DFT results

* Hf0.5Zr0.5O2 in the monoclinic P21/c phase, La substituting on 6.25% of cation sites and F on 3.12% of anion sites, fully relaxed, single Hf15Zr15La2O62F2 SQS: r2SCAN+rVV10 average AIM (Bader) charge of La 2.16 e, average AIM (Bader) charge of Hf 2.72 e, average AIM (Bader) charge of Zr 2.68 e, average AIM (Bader) charge of O -1.35 e, average AIM (Bader) charge of F -0.80 e
* polar orthorhombic (Pca21) ZrO2 with La on 12.5% of the cation sites and compensating vacancies on 3.12% of the O sites, with the dopants filling adjacent cation planes in turn, normal to the polar phase's a axis, stress-free, Zr28La4O62 cell: r2SCAN+rVV10 (remark: a more distorted form of the stress-free polar phase is lower) average AIM (Bader) charge of La 2.15 e, average AIM (Bader) charge of Zr 2.68 e, average AIM (Bader) charge of O -1.35 e
* oxygen-deficient monoclinic ZrO2 (P21/c) with La at a cation fraction of 6.25%, compensating vacancies at 1.56% of the oxygen positions and plane-by-plane dopant filling of contiguous cation planes normal to the polar cell's b axis, fully relaxed Zr30La2O63 supercell: r2SCAN+rVV10 average AIM (Bader) charge of La 2.14 e, average AIM (Bader) charge of Zr 2.68 e, average AIM (Bader) charge of O -1.34 e
* Hf0.5Zr0.5O2:La,Al (P21/c monoclinic), La on 6.25% and Al on 6.25% of cation sites, compensating vacancies on 3.12% of O sites, fully relaxed, single Hf14Zr14La2Al2O62 SQS: r2SCAN+rVV10 average AIM (Bader) charge of La 2.15 e, average AIM (Bader) charge of Hf 2.71 e, average AIM (Bader) charge of Zr 2.68 e, average AIM (Bader) charge of Al 2.59 e, average AIM (Bader) charge of O -1.37 e